DFT results

Task: estimate the r2SCAN, of the electrons alone, at long wavelengths result for monoclinic Ti2BaO5 (#5).
Answer: birefringence Δn 0.064 and refr. index 2.210

Q: What does r²SCAN give for tetragonal Al8Si15As9 (#115)?
A: The theoretical density is 3.16 g cm⁻³, the cohesive energy per atom is 4.17 eV per atom and the electronic DOS g(EF) is 0.117 per eV per atom.

Task: estimate the r2SCAN+rVV10 result for the (0001) surface of Bi3SbS6 (R-3m).
Answer: E_surf 0.14 J m⁻²

Task: estimate the r²SCAN result for VBe2C2 (P-3m1).
Answer: highest magnetic moment on any atom 0.50 μ_B, saturation magnetisation μ_0M_s 0.00 T, Fermi-level spin polarization magnitude 0.00 % and energy gain of the FM state over the most stable alternative spin configuration -6 meV per magnetic atom

Task: estimate the r²SCAN result for monoclinic NbTi2O5N (#14).
Answer: volume per atom 10.1 Å³/atom

Q: What does DD-r2SCANH give for zinc-blende MgS?
A: The calculated bandgap energy is 5.69 eV.

Task: estimate the r2SCAN+rVV10 result for Ca2Ti3O8 (Cmmm).
Answer: theoretical density 4.00 g cm⁻³, energy relative to the most stable decomposition products 83 meV per atom and cohesive energy per atom 6.63 eV per atom

Q: What does HSE06 give for tetragonal NiNa2Si11 (#131)?
A: The heat of formation is -0.01 eV per atom.

Q: What does r2SCAN+rVV10 give for orthorhombic BeMg2TeSe2 (#44)?
A: The heat of formation is -1.10 eV per atom.

Task: estimate the r²SCAN result for G-Pr2Si2O7 (100).
Answer: E_surf 0.92 J m⁻²

Task: estimate the PBEsol result for cubic CdO2.
Answer: total magnetic moment per atom 0.00 μ_B/atom

Task: estimate the r²SCAN result for ZnSi4C4 (P-3m1).
Answer: heat of formation -0.08 eV per atom

Q: What does r²SCAN give for orthorhombic Cr2C (102) (#60)?
A: The E_surf is 2.45 J m⁻².

Task: estimate the r²SCAN result for cubic Cu3LaO4 (#223).
Answer: heat of formation -1.58 eV per atom

Task: estimate the r2SCAN with independent particles and HSE06's gap, at 589 nm result for orthorhombic ScHgCsSe3 (#63) (gap: HSE06, wavelength: 589, thickness: 500).
Answer: refractive index at 589 nm (for photon energies below the direct gap) 2.83 and double refraction at 589 nm (if that is longer than the direct-gap wavelength) 0.501

Task: estimate the r2SCAN+rVV10, for the best-conducting or the mean polarisation result for orthorhombic AuAgK2 (#51) (remark: above a zero of ε1 at 0.35 eV that is too damped to count).
Answer: lowest plasmon energy (best-conducting or mean polarization) 6.28 eV